Computed values

Crystal & Case & Method & Remark & BE(Cl 2p3/2) relative to the Fermi edge with single-line experimental calibration [eV] \\
\hline
clean (0001) surface of ruthenium & Cl atom (in Cl3Mo; bonded to Mo, and to Ru of the surface; Cl-Mo 2.36 Å, Cl-surface Ru 2.57 Å) of the adsorbed product of the step MoCl4* → MoCl3* + Cl* (earlier: MoCl5 dissociates at its bond to Cl), at a coverage of 0.99/nm² & r2SCAN ΔSCF on r2SCAN+rVV10 geometries & its lab check passed, but had no case like this; the product may have lower forms & 198.76 \\